Simulation summary

An Ag-on-Ni substitution (Ag_Ni) in Ni2B (nickel boride) (I4/mcm) (1 out of 16) was studied in DFT (r2SCAN), where its mean density of states in a window of roughly ±0.4 eV centred on EF equals 0.583 states/eV per atom.

the Ru-Ni-Cu-Al compound RuNiCu9Al (P3m1) was studied in DFT-PBEsol, where its mean density of states in a window of roughly ±0.4 eV centred on EF equals 0.613 states/eV per atom.

The (100) face of HfS (hafnium sulfide) (I4_1md) (11.8 Å thick layer) was studied in hybrid DFT (HSE06), where its ionization potential equals 4.25 eV.

Within DFT (r2SCAN), CoPTe(001) (P2_13) (5.8 Å thick layer) is found to have a CBM depth below vacuum of 4.57 eV.

Within PET-OMAD-S (machine-learned potential), the (100) face of Sn3O4 (tin oxide) (Pbam) (10.9 Å thick layer) is found to have a γ_surf of 0.27 J/m².

Within hybrid DFT (HSE06), the (11-20) surface of Mn2AsSb (P-6m2) (7.5 Å film) is found to have an electron work function of 4.62 eV.

Within HSE12s, the (010) face of BeZnS2 (beryllium zinc sulfide) (Pmn2_1) (14.5 Å thick layer) is found to have an ionization potential of 6.71 eV.

A neutral Ti monovacancy (V_Ti) in Ti4P3 (titanium phosphide) (I-43d) (P-rich environment, 28 atoms per supercell) was studied in DFT-PBEsol, where its energy of formation equals 0.14 eV.

CaYCuTe3 (P21/m) was studied in BLYP, where its computed E_gap equals 0.52 eV.

A neutral Sb-on-Al antisite (Sb_Al) (site 5 of 5) in InAl5Sb6 (indium aluminum antimonide) (Pm) (24-atom simulation cell, with respect to the elemental phases) was studied in DFT-PBEsol, where its energy of formation equals 1.59 eV.

Within OFR2, a La-on-Ba substitution (La_Ba) in cubic double perovskite Ba2CaReO6 (1 out of 8) (remark: doubtful: it includes the strain energy of another functional's geometry) is found to have an energy of substitution of -0.47 eV.

Nb2Mo2CN3 (P3m1) was studied in optB88-vdW, where its mean density of states in a window of roughly ±0.4 eV centred on EF equals 0.426 states/eV per atom.

Within HSE12s, Hf2ZrNbS8 (P3m1) is found to have a mean density of states in a window of roughly ±0.4 eV centred on EF of 0.176 states/eV per atom.

Within hybrid DFT (HSE06), neutral H in an interstitial position (H_i) in AgBiW2O8 (silver bismuth tungsten oxide) (I-4) (cell size N_atoms = 24) (remark: doubtful: differences from other cells or methods may come from unequal k-meshes, smearings or other settings) is found to have a highest spin magnetic moment among all atomic sites of 0.444 Bohr magnetons.

A neutral Se vacancy in W2SSeTe2 (P3m1) (24-atom cell, from the pure elements) was studied in PET-OMat-S (machine-learned potential) (remark: doubtful: it includes the strain energy of another functional's geometry), where its energy of formation equals 3.20 eV.

Within SOGGA, S substituting for O (2-fold site) in WInO4 (P21/c) (1 in 16) is found to have a mean density of states in a window of roughly ±0.4 eV centred on EF of 0.343 states/eV per atom.

Within DFT-PBEsol, a slab cut parallel to the (101) plane of TaRu5Si4 (tantalum ruthenium silicide) (≈9-Å-thick layer with the outermost Ru substituted by Co, indices in the ordered crystal's lattice basis) is found to have a mean density of states in a window of roughly ±0.2 eV centred on EF of 0.470 states/eV per atom, a spin polarisation near the Fermi level of -0.70 % and a highest spin magnetic moment among all atomic sites of 0.487 Bohr magnetons.

Within DFT (LDA), RhGaSe3 (rhodium gallium selenide) (P2_1/m) (remark: doubtful) is found to have a hole eff. mass (directional harmonic avg.) of 1.829 m_e.

A neutral Ti monovacancy (V_Ti) in cubic Rb2TiF6 (Fm-3m) (cell size N_atoms = 36) was studied in DFT (r2SCAN), where its cell spin magnetic moment equals 2 Bohr magnetons and its highest spin magnetic moment among all atomic sites equals 0.729 Bohr magnetons.

A Co-on-Ir substitution (Co_Ir) in Sc6IrTe2 (scandium iridium telluride) (P31m) (1 out of 6) was studied in DFT (r2SCAN), where its mean density of states in a window of roughly ±0.4 eV centred on EF equals 0.967 states/eV per atom.

Within DFT (r2SCAN), an Al-on-Sn substitution (Al_Sn) (site 1 of 4) in SnGe (tin germanide) (R3m) (1 out of 16) is found to have an energy of substitution of 0.05 eV.

The (100) face of Sc-Bi compound Sc5Bi (Cmmm) (4.5 Å thick layer) was studied in GAM, where its electron work function equals 3.19 eV.

A two-dimensional crystal of GeBiTe3 (P-31m) (layer count 3) was studied in DFT (LDA), where its CBM depth below vacuum equals 4.73 eV.

Sc4CSn2 (I4/mmm) was studied in DFT (LDA), where its computed E_gap equals 0.00 eV.